Simulation summary

Compound; Space group; Case; Functional; Computed band gap [eV]
monoclinic GeH3K; P2_1/m; -; r2SCAN; 2.7
orthorhombic CdMgS2; Pmmn; (010) facet, 15.9 Å thick film; WC; 1.2